Calculated properties

crystal & functional & remark & φ$_{Bn}$ [eV] & φ$_{Bp}$ [eV] \\
\hline
Mo2S3 on GaSb(110) & r2SCAN with HSE06 band edges & this method failed its lab check & 0.58 & -0.05 \\
BaSe (100) contacted by ZrMo$_{2}$ (100) & r2SCAN+rVV10 with HSE06 band edges & this method failed a lab check: a barrier's change between two metals on one substrate & 0.31 & 2.35 \\